## MgGe2O5 [P-1]
r²SCAN + spin-orbit coupling results
SOC-induced valence-band spin splitting: 0.00 meV
valence-band spin-splitting coefficient α: 0.00 eV Å
spin-splitting energy ΔE (CB): 0.00 meV
CB spin-splitting coefficient α: 0.00 eV Å

## C2H6ONCl [P21/m]
r²SCAN + spin-orbit coupling results
SOC-induced valence-band spin splitting: 0.00 meV
valence-band spin-splitting coefficient α: 0.00 eV Å
spin-splitting energy ΔE (CB): 0.00 meV
CB spin-splitting coefficient α: 0.00 eV Å